When In4SbAs3 (#25) is calculated with DFT-r2SCAN, the volume per atom is 30.1 Å^3/atom.
We ran DFT-PBE on LaPdCd4 (#63) and found that its volume per atom is 24.1 Å^3/atom.
When K4GeV7O20 (#7) is calculated with r2SCAN+U, the volume per atom is 14.5 Å^3/atom.
When Na2AgF6 (P42/mnm) is calculated with DFT-r2SCAN, the volume per atom is 14.4 Å^3/atom.
We ran DFT-r2SCAN on RbCu2I3 (#63) and found that its volume per atom is 34.7 Å^3/atom.
When Co5B2P (#140) is calculated with DFT-r2SCAN, the volume per atom is 9.1 Å^3/atom.
We ran optB86b-vdW on PdIn4Br4 (#215) and found that its volume per atom is 31.2 Å^3/atom.
When KCa2In (#225) is calculated with DFT-r2SCAN, the volume per atom is 33.5 Å^3/atom.